Simulation summary

Crystal; Space group; Functional; Formation energy [eV/atom]
Ag16HgCd7Si8S32; Cm; r2SCANh; -0.59